- BaRuIrGe$_2$ (F222): DFT (r2SCAN) electronic DOS in a window of about ±0.4 eV centered on the Fermi energy 0.388 states/eV per atom
- Sc$_2$GaAlN$_4$ (P4/mmm), (001) in-plane biaxial strain of +1.2%: DFT (r2SCAN) theoretical electronic band gap 0.8 eV
- ordered Mg$_{0.2}$Cd$_{0.8}$Te (I$\bar{4}$): B3LYP theoretical electronic band gap 2.1 eV
- ZnInAsSe (R3m): hybrid DFT (HSE06) theoretical lowest direct band-gap energy E$_{dir}$ 0.945 eV, hole effective mass (harmonic mean over directions) 0.155 m_e
- Ga$_4$B$_3$P$_7$ (R3m): PET-OMAD-S (machine-learned potential) formation energy per atom -0.2 eV atom⁻¹
- V2Sn3S7Se3 (P3m1): rVV10 net spin moment 0.1 μB/atom
- Hf2PdAl3 (R-3m): RPA@r2SCAN formation energy per atom -0.6 eV atom⁻¹
- Cs$_2$RbAgF$_4$ (Immm): hybrid DFT (HSE06) theoretical electronic band gap 4.1 eV